First-principles data

[HSE06] O vacancy adjacent to the Si(001)/SiO₂ interface in model 3, 0.3 Å from interface 1 into the Si, bonded to 2 Si atoms (remark: one site in one model; shallow levels aren't counted): equilibrium charge state for any Fermi level position in the Si gap = 0.00 e